LiSi6N4 in Cc, monoclinic by r²SCAN → density ρ 2.68 g/cm^3, E_compound − E_competing phases 61 meV atom⁻¹, cohesive energy 5.30 eV per atom
Zn2Si5O12 in C2, monoclinic by r²SCAN+rVV10 → density ρ 3.01 g/cm^3, cohesive energy 5.97 eV per atom
GeTe in P63mc by optB86b-vdW → density ρ 5.86 g/cm^3, E_compound − E_competing phases 13 meV atom⁻¹, N(EF) 0.06 per eV per atom [experiment: GeTe (rhombohedral, low-temperature, R3m): density 6.2 g/cm³ (experimental density)]
ErIr3B in Pm-3m, cubic by r²SCAN → density ρ 17.18 g/cm^3, E_compound − E_competing phases 36 meV atom⁻¹, N(EF) 0.46 per eV per atom